According to PBE+U, Ag$_2$VSiO$_5$ (space group P4/nmm, no. 129) has a volume of 13 Å³ per atom.